Calculated properties

NiCo2Fe5 in Pm, neutral vacant Ni site, 32-atom cell / r²SCAN / D(E) averaged from about 0.4 eV below to about 0.4 eV above E_F 0.610 states/eV per atom / near-E_F spin polarization -57.98 % / net μ_spin per cell 72.59 μB / max. atomic spin moment m_s 2.956 μB
Ni2Pd3Fe in P2/m / SevenNet-l3i5 (machine-learned potential) / bulk modulus B 169 GPa
Zr4ZnO2 in P21/m / SG4 / D(E) averaged from about 0.4 eV below to about 0.4 eV above E_F 0.490 states/eV per atom
inverse Heusler Mn2CoGe in F-43m, (110) surface, 8.0 Å film / GGA-PBEsol (remark: doubtful) / D(E) averaged from about 0.2 eV below to about 0.2 eV above E_F 0.842 states/eV per atom / max. atomic spin moment m_s 3.126 μB
Ni6GeTe2 in I4mm, (1 0 0) slab, 7.4 Å film / optPBE-vdW / work function Φ 4.73 eV
SnGaOs4W2 in P4/mmm / r²SCAN / D(E) averaged from about 0.4 eV below to about 0.4 eV above E_F 0.667 states/eV per atom
Al4Pd3Ir in R3, Pt substituting for Ir, 1 in 4 / r²SCAN / ΔE_sub -0.57 eV
SnTiGe2O8 in Immm / r²SCAN / E_form -2.20 eV atom⁻¹
NpLi4O5 in I4/m / HISS / magnetization M 0.10 Bohr magnetons per atom
NaKC2 in Pnma, (0 1 0) slab, 8.2 Å film / LDA / VBM depth below vacuum 4.89 eV
CuSrO4 in P-1 / GGA-PBEsol (remark: doubtful: it relaxed to a cell whose proportions differ from the given one's by over 8%) / mean atomic volume 13.0 A^3/atom
Y4PtGa12 in Im-3m, Sn substituting for Ga (12-fold site), 1 in 24 / GGA-PBEsol (remark: doubtful) / D(E) averaged from about 0.4 eV below to about 0.4 eV above E_F 0.296 states/eV per atom
In2AgSr in R-3m, (11-20) slab, 4.7 Å film / HSE06 / calculated bandgap energy 0.00 eV
Ca4SrBaP2Sb2 in I4mm / AM05 (remark: doubtful) / directionally averaged hole effective mass (harmonic mean) 2.093 m_e
Cu12IrNi in P-1 / rev-vdW-DF2 (remark: doubtful: it includes the strain energy of another functional's geometry) / E_form 0.03 eV atom⁻¹
Ga10NiLa2 in I4/mmm, neutral vacant Ga site (site 1 of 4), 26-atom cell / GGA-PBEsol / D(E) averaged from about 0.4 eV below to about 0.4 eV above E_F 0.326 states/eV per atom
GaZn2Ir4Ti in P4/mmm, Zr substituting for Ti, 1 in 4 / vdW-DF2 / ΔE_sub -0.04 eV
MoSTe in Imm2, two-dimensional (2D) nanosheet, 1 layer / HSE06 / electron affinity 3.88 eV
Mg2Rh2Al in P4/mbm / GGA-PBEsol / mean atomic volume 16.3 A^3/atom
Rb2TeCl2Br4 in I4/m, (101) surface, 18.3 Å film / HSE06 / VBM depth below vacuum 6.49 eV
Ni3In in Pm-3m, Sb substituting for In, 1 in 8 / GGA-PBEsol / D(E) averaged from about 0.4 eV below to about 0.4 eV above E_F 1.128 states/eV per atom / net μ_spin per cell 4.114 μB / max. atomic spin moment m_s 0.199 μB
Al2Ga3Y in P-3m1, (10-10) slab, 15.7 Å film / r2SCAN+SOC / work function Φ 4.20 eV
CoMo2Ti3 in P4/mmm / SevenNet-0 (machine-learned potential) / mean atomic volume 15.0 A^3/atom
MnFrBr3 in P6_3/mmc, (10-10) slab, 13.2 Å film / HSE06 (remark: not the ground state) / ⟨d_NN⟩ 2.916 Å / vertical distance between the film's topmost and bottommost nuclei 11.09 Å / shortest interatomic contact 2.668 Å
Al26ScTi9 in I4/mmm / r²SCAN / D(E) averaged from about 0.4 eV below to about 0.4 eV above E_F 0.473 states/eV per atom
K4OBr2 in I4/mmm, (100) surface, 10.2 Å film / r²SCAN / VBM depth below vacuum 2.70 eV
BiPtBa in P-6m2, Cs substituting for Ba, 1 in 8 / HSE06 / ΔE_sub 2.35 eV
V6AlSn in Pm-3 / PBEsol+DMFT / largest local d moment surviving at long times in the paramagnet 0.448 μB / largest instantaneous d-shell magnetic moment 1.952 μB
L12 Pd3Fe / r²SCAN / calculated bandgap energy 0.00 eV [lab value: band gap 0 eV (a metal, no gap)]
Fe2Sm2O3Se2 in I4/mmm, (1 0 0) slab, 3.9 Å film / r²SCAN / magnetization M 2.06 Bohr magnetons per atom
Cd5HgS4Se2 in P3m1, neutral Cd vacancy (site 4 of 5), 36-atom cell, from the pure elements / r2SCAN+D4 / defect formation energy 4.50 eV
AlIn3N2As2 in Pm / PET-OMat-S (machine-learned potential) / mean atomic volume 23.0 A^3/atom